Simulation summary

| Compound | Functional | Remark | Result |
|---|---|---|---|
| a single N adatom on Zr(0001) | PBEsol | the same calculation in r2SCAN+rVV10 missed its lab check on barriers; the adatom is metastable, as it's lower once it enters or rearranges the surface | ΔE_hop, easy direction 0.761 eV |
| lone W adatom on two epitaxial Cu monolayers strained to the in-plane lattice of the underlying Rh(111) | RPBE | not checked against measurements; the adatom is metastable, as it's lower once it enters or rearranges the surface; it's partly embedded in the top layer; functionals disagree on its spin; the added element's arrangement is assumed | ΔE_hop, easy direction 0.053 eV; exchange diffusion barrier with a surface atom 0.254 eV |
| a single Bi adatom on Ir(100) | PBEsol | the same calculation in r2SCAN+rVV10 missed its lab check on barriers | ΔE_hop, easy direction 0.966 eV |
| single adatom of Ti on a one-layer-thick WSe2 sheet | rev-vdW-DF2 | the same calculation in r2SCAN+rVV10 missed its lab check on barriers; a closer site of lower spin may have been missed | ΔE_hop, easy direction 0.403 eV |
| one adsorbed V atom on an Ni(100) substrate | r2SCAN+rVV10 | this method missed its lab check on barriers; functionals disagree on its spin | ΔE_hop, easy direction 0.550 eV; exchange diffusion barrier with a surface atom 1.145 eV |
| single Co adatom on the Ru(0001) surface alloy with 25 at.% Ir in the outermost layer | PBEsol | not checked against measurements; the added element's arrangement is assumed | ΔE_hop, easy direction 0.309 eV |
| V adatom on bare InP(110) | HSE06//r2SCAN+rVV10 | the same calculation in r2SCAN+rVV10 missed its lab check on barriers; the adatom is metastable, as it's lower once it enters or rearranges the surface; it may sink or react before it hops; it lies within the top layers, so is no ordinary adatom; functionals disagree on its spin | ΔE_hop, easy direction 0.435 eV |
| a single Co adatom on Ta(110) with Ag in a quarter of its top layer | PBEsol | not checked against measurements; functionals disagree on its spin; the added element's arrangement is assumed | ΔE_hop, easy direction 1.180 eV; exchange diffusion barrier with a surface atom 0.810 eV |
| O monomer on Nb(110) | r2SCAN+rVV10 | this method missed its lab check on barriers | ΔE_hop, easy direction 0.584 eV |
| lone Bi adatom on H/Si(111) with every first-layer Si atom bearing one H | rev-vdW-DF2 | the same calculation in r2SCAN+rVV10 missed its lab check on barriers; the search for paths was incomplete; it has partly or wholly broken a bond of the surface; assumes that the spin changes freely along the path | ΔE_hop, easy direction 1.104 eV |
| Mn monomer on Ag(100) | r2SCAN+rVV10 | this method missed its lab check on barriers | ΔE_hop, easy direction 0.474 eV; exchange diffusion barrier with a surface atom 0.595 eV |
| Al adatom on bare TaC(100) | RPBE | the same calculation in r2SCAN+rVV10 missed its lab check on barriers | ΔE_hop, easy direction 0.373 eV |